{"compound": "CrK2O4", "space_group": "No. 62", "method": "r2SCAN+rVV10", "remark": "the highest polar mode's", "transverse optical phonon frequency at the Γ point [cm⁻¹]": 983}
{"compound": "WOCl4", "space_group": "I4", "method": "PBEsol", "remark": "the highest polar mode's", "transverse optical phonon frequency at the Γ point [cm⁻¹]": 780}
{"compound": "rutile F2Mn", "space_group": "No. 136", "method": "PBEsol+U, on the crystal relaxed again in that", "remark": "the highest polar mode's", "transverse optical phonon frequency at the Γ point [cm⁻¹]": 352}
{"compound": "zinc-blende BN", "method": "PET-MAD, harmonic, on a structure that the potential relaxed and DFT didn't", "transverse optical phonon frequency at the Γ point [cm⁻¹]": 1021, "observed": "zone-centre TO phonon 130.9 meV (zincblende)"}
{"compound": "orthorhombic MnO3Tb", "method": "PBE+D3", "remark": "the highest polar mode's", "transverse optical phonon frequency at the Γ point [cm⁻¹]": 570}
{"compound": "rock-salt KBr", "space_group": "Fm-3m", "method": "vdW-DF3-opt2", "transverse optical phonon frequency at the Γ point [cm⁻¹]": 122, "observed": "zone-centre TO phonon 120 cm⁻¹ (NaCl structure, 90 K, inelastic neutron scattering)"}
{"compound": "CaO4W", "space_group": "No. 88", "method": "HSE06+D3", "remark": "the highest polar mode's", "transverse optical phonon frequency at the Γ point [cm⁻¹]": 812}
{"compound": "chalcopyrite CuFeS2", "method": "PBEsol+U, on the crystal relaxed again in that, with a U of 3.5 eV on Fe", "remark": "the highest polar mode's", "transverse optical phonon frequency at the Γ point [cm⁻¹]": 352}
{"compound": "3R-CuFeO2", "method": "r2SCAN+rVV10", "remark": "the highest polar mode's", "transverse optical phonon frequency at the Γ point [cm⁻¹]": 624}
{"compound": "zinc-blende MnS", "method": "r2SCAN+rVV10", "transverse optical phonon frequency at the Γ point [cm⁻¹]": 292}
{"compound": "rock-salt AgBr", "method": "PBEsol", "transverse optical phonon frequency at the Γ point [cm⁻¹]": 86.5, "observed": "zone-centre TO phonon 79 cm⁻¹ (NaCl type)"}
{"compound": "B2 BrCs", "method": "revPBE", "transverse optical phonon frequency at the Γ point [cm⁻¹]": 39.1, "observed": "zone-centre TO phonon 73 cm⁻¹ (CsCl type, infrared reflectivity oscillator fit)"}
{"compound": "trigonal F6Li2Zr", "method": "PBE", "remark": "the highest polar mode's", "transverse optical phonon frequency at the Γ point [cm⁻¹]": 471}
{"compound": "KI", "space_group": "Fm-3m", "method": "HSEsol", "transverse optical phonon frequency at the Γ point [cm⁻¹]": 99.1, "observed": "zone-centre TO phonon 101 cm⁻¹ (table mostly at 300 K)"}
{"compound": "gamma-CuI", "space_group": "No. 216", "method": "revTPSS", "transverse optical phonon frequency at the Γ point [cm⁻¹]": 130, "observed": "zone-centre TO phonon 128 cm⁻¹ (zinc blende, 190 K, Raman)"}
{"compound": "c-O2Zr", "method": "r2SCAN0", "transverse optical phonon frequency at the Γ point [cm⁻¹]": 266, "observed": "zone-centre TO phonon 354 cm⁻¹ (fluorite)"}
{"compound": "3C-SiC", "space_group": "F-43m", "method": "LDA", "transverse optical phonon frequency at the Γ point [cm⁻¹]": 798, "observed": "zone-centre TO phonon 796.2 cm⁻¹ (3C, single crystal, 298 K, zero-pressure value of fit to pressure-dependent data, Raman scattering)"}
{"compound": "InTe", "space_group": "Fm-3m", "method": "r²SCAN", "transverse optical phonon frequency at the Γ point [cm⁻¹]": 81.9}
{"compound": "chalcopyrite CuGaS2", "method": "revPBE", "remark": "the highest polar mode's", "transverse optical phonon frequency at the Γ point [cm⁻¹]": 330}
{"compound": "B1 FRb", "method": "revTPSS", "transverse optical phonon frequency at the Γ point [cm⁻¹]": 135, "observed": "zone-centre TO phonon 156 cm⁻¹ (infrared reflectivity oscillator fit)"}
{"compound": "double perovskite Ba2MgWO6", "space_group": "Fm-3m", "method": "r2SCAN+rVV10", "remark": "the highest polar mode's", "transverse optical phonon frequency at the Γ point [cm⁻¹]": 601}
{"compound": "CsCl-type CsI", "space_group": "Pm-3m", "method": "PBE+D3", "transverse optical phonon frequency at the Γ point [cm⁻¹]": 57.9, "observed": "zone-centre TO phonon 61.85 cm⁻¹ (300 K)"}
{"compound": "tetragonal BiOI", "space_group": "P4/nmm", "method": "HSEsol", "remark": "the highest polar mode's", "transverse optical phonon frequency at the Γ point [cm⁻¹]": 469}
{"compound": "zinc-blende CdTe", "space_group": "No. 216", "method": "revTPSS", "transverse optical phonon frequency at the Γ point [cm⁻¹]": 132, "observed": "zone-centre TO phonon 140 cm⁻¹ (zincblende, 300 K, FIR reflectivity and Raman)"}
{"compound": "ErO4P", "space_group": "No. 141", "method": "PBE", "remark": "the highest polar mode's", "transverse optical phonon frequency at the Γ point [cm⁻¹]": 1016}
{"compound": "rock-salt MgS", "method": "B3LYP", "transverse optical phonon frequency at the Γ point [cm⁻¹]": 202, "observed": "zone-centre TO phonon 251 cm⁻¹ (NaCl type)"}
{"compound": "zinc-blende SeZn", "method": "MS2", "transverse optical phonon frequency at the Γ point [cm⁻¹]": 206, "observed": "zone-centre TO phonon 6 THz (zincblende)"}
{"compound": "gamma-CuBr", "space_group": "F-43m", "method": "B3LYP", "transverse optical phonon frequency at the Γ point [cm⁻¹]": 107, "observed": "zone-centre TO phonon 121 cm⁻¹ (zinc blende, 190 K, Raman)"}
{"compound": "NdVO4", "space_group": "I41/amd", "method": "PBE0", "remark": "the highest polar mode's", "transverse optical phonon frequency at the Γ point [cm⁻¹]": 819}
{"compound": "Cs2F6Hf", "space_group": "No. 164", "method": "PBE", "remark": "the highest polar mode's", "transverse optical phonon frequency at the Γ point [cm⁻¹]": 445}
{"compound": "scheelite-type BaMoO4", "method": "PBE", "remark": "the highest polar mode's", "transverse optical phonon frequency at the Γ point [cm⁻¹]": 789}
{"compound": "α-Sn", "method": "vdW-DF-cx", "transverse optical phonon frequency at the Γ point [cm⁻¹]": 180, "Γ-point LO phonon wavenumber [cm⁻¹]": 180, "observed": "zone-centre TO phonon 197 cm⁻¹ (α-Sn, diamond structure, degenerate with LO), zone-centre LO phonon 200 cm⁻¹ (298 K, semiconducting form)"}